DFT results

## Hf2Pt3Ni3 (P63/mmc), neutral Ni vacancy, 48-atom cell, from the pure elements
SevenNet-0 (machine-learned potential) results
energy of formation: 1.07 eV

## Mg4OSe3 (#221)
r²SCAN results
remark: doubtful: the cell and its end members may not have kept one structure
excess enthalpy over a mechanical mixture of Fm-3m MgO and Fm-3m MgSe: 369.2 meV per atom

## F2O6P2Zr, neutral missing phosphorus atom (v_P) in a sheet, 33-atom supercell
r2SCAN+D3(BJ)-ATM results
conduction band minimum below the vacuum level: 5.76 eV

## Ge6S3SeTe2 (Pm), neutral Se vacancy, 48-atom cell, from the pure elements
HSE results
remark: doubtful: it includes the strain energy of another functional's geometry
energy of formation: 1.97 eV